LAK on r²SCAN geometries predicts that an O atom (bonded to 1 In, 2 Ga and 2 Zn; to 2 Ga and 3 Zn without the defect; 3.49 Å from the defect) at interstitial H (charge -1; as H on metal; nearest metals Zn at 1.6 Å, Ga at 2.0 Å, Zn at 3.0 Å, Zn at 3.1 Å and In at 3.2 Å) in InGaZnO4 (amorphous, low density, 5.53 g/cm³) (remark: such values missed their lab check; a learned potential made the glass; usually not the lowest form at this charge) has a ¹⁷O quadrupolar coupling constant C_Q of 1.25 MHz.